We ran DFT-PBEsol on KO3RbSi [P21] and found that its formation energy is -2.34 eV/atom. When Pb3Sb [Cmcm] is calculated with DFT (r2SCAN), the formation energy is 0.03 eV/atom. We ran DFT (r2SCAN) on AsGe2Hf3Rh3 [P-62m] and found that its formation energy is -0.94 eV/atom. We ran hybrid DFT (HSE06) on Li2NaSb [Fm-3m] and found that its formation energy is -0.67 eV/atom. When L12 Rh3Zr is calculated with DFT (r2SCAN), the formation energy is -0.74 eV/atom. We ran r²SCAN+rVV10 on Li2Se9Sn7Tl2 [Imm2] and found that its formation energy is -0.57 eV/atom. We ran DFT-PBEsol on Ba2N [R-3m] and found that its formation energy is -0.53 eV/atom. When RaBa [Pm-3m] is calculated with DFT-PBE, the formation energy is 0.01 eV/atom. When CsI2O3 [P-1] is calculated with r²SCAN+rVV10, the formation energy is -0.85 eV/atom. We ran r²SCAN+rVV10 on BaCuP [P63/mmc] and found that its formation energy is -0.90 eV/atom. We ran DFT (r2SCAN) on Ga7Sr [P4/mmm] and found that its formation energy is -0.09 eV/atom. When Li4P2S6 [P-31m] is calculated with hybrid DFT (HSE06), the formation energy is -0.97 eV/atom. We ran DFT (r2SCAN) on LiPb2 [I41/amd] and found that its formation energy is -0.18 eV/atom. We ran DFT (r2SCAN) on F4NaSc [I41/a] and found that its formation energy is -3.82 eV/atom. We ran DFT (r2SCAN) on Ag2Br3ClNa2 [P4/mmm] and found that its formation energy is -1.18 eV/atom. When KSn2SbTe4 [P2/m] (no spin) is calculated with r²SCAN+rVV10, the formation energy is -0.38 eV/atom. We ran r²SCAN+rVV10 on AlSiSe3 [R-3] and found that its formation energy is -0.73 eV/atom. We ran DFT (r2SCAN) on AlInO3 [R-3] and found that its formation energy is -2.52 eV/atom. When LiAuI2 [C2/c] is calculated with r²SCAN+rVV10, the formation energy is -0.63 eV/atom. We ran vdW-DF-cx on Cl6Li2Te [P-31m] and found that its formation energy is -1.31 eV/atom. We ran r²SCAN+rVV10 on Mg4As2Se [R-3m] and found that its formation energy is -0.93 eV/atom. We ran DFT (r2SCAN) on Li2PbGeO4 [I-42m] and found that its formation energy is -1.88 eV/atom. We ran DFT (r2SCAN) on FeH8Zr3 [Pm-3m] and found that its formation energy is -0.41 eV/atom. We ran DFT (r2SCAN) on Ga3Re [P42/mnm] and found that its formation energy is -0.10 eV/atom.